Calculated properties

Calculations on ordered Mg₀.₅Zn₀.₅F₂ in I4₁/amd (P = 7.5 GPa) with GGA-PBE (remark: doubtful) yield a hole mass (harmonic mean over directions) of 2.442 m_e.